Q: What does r2SCAN give for Na2Zn3Cl8 (R-3m, No. 166)?
A: The electron density of states mass is 0.41 m_e, the effective density of conduction states at 300 K is 6.7e+18 per cm³, the distance to the next conduction band is 0.60 eV, the hole mass is 2.4 m_e, the hole density of states mass is 11 m_e and the effective density of valence states at 300 K is 9.3e+20 per cm³.

Task: estimate the r2SCAN+rVV10 result for KSrPSe4 (P2_1/m, No. 11).
Answer: electron density of states mass 0.85 m_e, effective density of conduction states at 300 K 2e+19 per cm³, distance to the next conduction band 0.33 eV, hole mass 0.91 m_e, hole density of states mass 3.1 m_e and effective density of valence states at 300 K 1.4e+20 per cm³

Task: estimate the r2SCAN result for K2(H6TeO6)(NO3)2·2H2O (P21/c).
Answer: electron density of states mass 3.1 m_e, effective density of conduction states at 300 K 1.3e+20 per cm³, distance to the next conduction band 0.00 eV, hole density of states mass 32 m_e, effective density of valence states at 300 K 4.6e+21 per cm³ and distance to the next valence band 0.00 eV

Q: What does r2SCAN give for Na3Sc2SbSe6 (C2/m, No. 12)?
A: The electron density of states mass is 2.2 m_e, the effective density of conduction states at 300 K is 8.3e+19 per cm³, the distance to the next conduction band is 0.05 eV, the hole mass is 1.1 m_e, the hole density of states mass is 4.1 m_e and the effective density of valence states at 300 K is 2.1e+20 per cm³.